First-principles data

SiO2(101) surface (α-cristobalite) bearing 4.9 OH/nm² as single silanols, reaction O-H* + SiH(NMe2)3 → O-Si(NMe2)3* + H2 (first ligand exchange), surface cell area 1.63 nm² / transition-state theory on rev-vdW-DF2//r2SCAN+rVV10 (remark: r2SCAN+rVV10 missed its lab check on barriers) / lg(k/s⁻¹), adsorbed state → TS, at 100 °C -9.3 / lg(k/s⁻¹), adsorbed state → TS, at 200 °C -4.5 / lg(k/s⁻¹), adsorbed state → TS, at 300 °C -1.4 / lg(k/s⁻¹), adsorbed state → TS, at 400 °C 0.7
InGaZnO4 in the amorphous phase, O atom (neighbours Ga at 1.87 Å (which has 4 O), Zn at 2.00 Å (2 O), Zn at 2.09 Å (4 O), In at 2.23 Å (6 O); 2.92 Å from the defect) at an O vacancy (charge +1; the missing O was bonded to 1 Ga and 2 Zn; nearest metals Zn at 1.8 Å, Zn at 2.6 Å, Ga at 3.5 Å, Zn at 3.6 Å and Zn at 3.6 Å) / r2SCAN meta-GGA (remark: a learned potential made the glass; it may ionize in a larger cell; this form is never the stable one in HSE06) / atomic s spin population ρ_s in the PAW sphere 0.008 electrons / n_p↑ − n_p↓ within the atomic PAW sphere 0.041 electrons
hafnium(III) nitride (Fm-3m), O interstitial migration, at the energy maximum along the 3D migration pathway, 4 Hf and 2 N around O, host N pushed off regular sites / r2SCAN meta-GGA / shortest oxygen-hafnium distance 1.93 Å / shortest oxygen-nitrogen distance 2.07 Å / O offset from the closest perfect-lattice N position (a vacancy) 1.12 Å / jump length of O 2.26 Å
cobalt disilicide (Fm-3m), fluorite, under uniaxial compressive stress in the [110] direction / r2SCAN meta-GGA (remark: past the first instability in r2SCAN) / stiffness of the softest long-wavelength acoustic mode at 6% compressive strain 27.3 GPa / stiffness of the softest long-wavelength acoustic mode at 10% compressive strain 32.4 GPa / stiffness of the softest long-wavelength acoustic mode at 13% compressive strain 32.3 GPa / stiffness of the softest long-wavelength acoustic mode at 20% compressive strain 23.8 GPa
Ga2O3 in the amorphous phase, O atom (bonded to 3 Ga at 1.84 to 1.99 Å), defect-free, melt-quenched sample 4 / HSE06 on r2SCAN geometries (remark: such values missed their lab check; a learned potential made the glass) / C_Q (e²qQ/h) of ¹⁷O 5.43 MHz
Si(100)-(2×1), with one H on each dimer atom, Ga atom (in C2H6Ga; bonded to 2 C, and to Si of the surface) of reacted GaMe3 (split into C2H6Ga (on Si) and CH3 (on Si)), coverage 0.85 per nm² / r2SCAN ΔSCF on r2SCAN+rVV10 geometries (remark: not checked against measurements; other products may be lower) / Ga 2p3/2 BE shift vs. Ga with 3 C neighbors in gaseous Me3Ga -1.18 eV / initial-state part of the Ga 2p3/2 shift (relative to Ga bonded to 3 C in gaseous GaMe3) 0.88 eV / final-state (screening) part of the Ga 2p3/2 shift (relative to Ga bonded to 3 C in gaseous GaMe3) -2.06 eV
Mg and Hf co-doped wurtzite GaN (8.33% and 8.33% of cation sites, respectively), zero stress, single Ga40Mg4Hf4N48 SQS, monodomain state / DFT (PBEsol) (remark: not checked against measurements) / piezoelectric coefficient e33 1.23 C m⁻² / piezoelectric coefficient e31 -0.49 C m⁻² / piezoelectric coefficient e15 -0.29 C m⁻² / e31,f -0.90 C m⁻²
amorphous InZnO_x (In/Zn = 2/1), O atom (bonded to 2 In and 2 Zn at 1.89 to 2.19 Å), defect-free, melt-quenched sample 2 / r2SCAN meta-GGA (remark: such values missed their lab check; a learned potential made the glass) / C_Q (e²qQ/h) of ¹⁷O 2.52 MHz / η (EFG) 0.09